compound  space group  theory  bulk modulus [GPa]
MgHfV2O6  P1  r2SCAN+U  191
Y₂O₂Te (yttrium oxytelluride)  I4/mmm, tetragonal  r²SCAN  86
V₂RhPt₃  Pmm2, orthorhombic  r²SCAN  251
Y₃MgAu₂  P4/mmm, tetragonal  r²SCAN  64